{"compound": "a-IGTO (Ga:In:Sn = 64:29:7)", "method": "r²SCAN", "remark": "a learned potential made the glass", "dielectric constant κ (static)": 12.5}
{"compound": "amorphous gallium silicon tellurium oxide (Ga0.16Si0.16Te0.68O1.92)", "method": "r²SCAN", "remark": "a learned potential made the glass", "dielectric constant κ (static)": 15.9}
{"compound": "a-Zr-Sc-O (cation ratio Zr:Sc = 83:17)", "method": "r²SCAN with HSE06's shift", "remark": "a learned potential made the glass", "calculated Tauc band gap [eV]": 5.12, "n (λ = 633 nm)": 2.181}
{"compound": "amorphous Co-Fe-P alloy (30 at.% Fe and 11 at.% P, balance Co)", "method": "r²SCAN", "remark": "a learned potential made the glass", "density (d) [g/cm3]": 8.078, "⟨CN⟩": 12.5, "mean bond length ⟨d⟩ [Å]": 2.528, "per-atom formation energy [eV per atom]": -0.0423}
{"compound": "amorphous niobium zirconium oxide (Nb0.61Zr0.39O2.305)", "method": "r²SCAN", "remark": "a learned potential made the glass", "dielectric constant κ (static)": 23.9}
{"compound": "amorphous silicon strontium aluminum boron oxide (Si0.51Sr0.23Al0.21B0.05O1.64)", "method": "r²SCAN+rVV10", "remark": "a learned potential made the glass", "mean bond length ⟨d⟩ [Å]": 1.982, "per-atom formation energy [eV per atom]": -3.11}
{"compound": "a-As-S-Se-Sb (26 at.% S, 24 at.% Se and 20 at.% Sb, balance As)", "method": "r²SCAN+rVV10", "remark": "a learned potential made the glass", "density (d) [g/cm3]": 4.325, "Young's modulus E [GPa]": 17.9, "⟨CN⟩": 2.54, "mean bond length ⟨d⟩ [Å]": 2.483, "per-atom formation energy [eV per atom]": -0.0815}
{"compound": "a-Te-Se-Ge (33.8 at.% Se and 25 at.% Ge, balance Te)", "method": "a learned potential", "mass per unit volume [g/cm3]": 4.751, "number density of atoms [atoms/nm³]": 29.36, "⟨r⟩": 2.547}
{"compound": "a-GeTe4", "method": "r²SCAN+D3", "remark": "a learned potential made the glass", "ΔE_form [eV per atom]": 0.0711}
{"compound": "a-Al29.5Zr5.8Si3.5O57.5N3.7", "method": "r²SCAN+rVV10", "remark": "a learned potential made the glass", "density (d) [g/cm3]": 3.520, "Young's modulus E [GPa]": 149, "⟨CN_cation⟩": 4.76, "mean bond length ⟨d⟩ [Å]": 1.865, "per-atom formation energy [eV per atom]": -3.13}
{"compound": "a-As-Se-Ge (31 at.% Se and 28 at.% Ge, balance As)", "method": "r²SCAN+rVV10", "remark": "a learned potential made the glass", "density (d) [g/cm3]": 4.673, "Young's modulus E [GPa]": 28.3, "⟨CN⟩": 2.96, "mean bond length ⟨d⟩ [Å]": 2.448, "per-atom formation energy [eV per atom]": -0.0285}
{"compound": "amorphous indium zinc hafnium oxide (In0.69Zn0.24Hf0.07O1.415)", "method": "r²SCAN+rVV10", "remark": "a learned potential made the glass", "density (d) [g/cm3]": 6.953, "Young's modulus E [GPa]": 115, "⟨CN_cation⟩": 5.42, "mean bond length ⟨d⟩ [Å]": 2.124, "per-atom formation energy [eV per atom]": -1.90}